Computed values

GeAs2S2Te2 in I-4m2 | PET-OMat-S (machine-learned potential) (remark: without LO-TO splitting) | highest phonon wavenumber at q = 0 (without LO–TO splitting) 235 cm-1
Sr3HfTiO7 in I4mm, +1.2% [100] uniaxial strain | PET-OMAD-S (machine-learned potential) | V/N 13.7 Å3/atom
cadmium selenide, 2D slab | optB88-vdW | frequency of the lowest Γ-point optical mode (negative values denote imaginary frequencies) 83.14 cm-1
K2SeO in P-6m2 | revPBE+D3(BJ) | theoretical lowest direct band-gap energy E_dir 0.534 eV